* wurtzite AlN (P63mc), Be on Al's site next to Ge on Al's site, charge -1, spin 1/2, about Cs symmetry, nucleus: N with 3 Al at 1.86 to 1.89 Å and 1 Ge at 2.00 Å, 2.0 Å from the atom with the most spin, mean of 2 alike: PBEsol on HSE06 geometries (remark: this charge is never the stable one) isotropic hyperfine parameter A_iso of ¹⁴N 73.1 MHz, dipolar hyperfine coupling T of ¹⁴N (A∥ = A_iso + 2T) 5.10 MHz, ¹⁴N quadrupole coupling constant e²qQ/h 1.48 MHz, local spin population from Voronoi analysis 0.127 electrons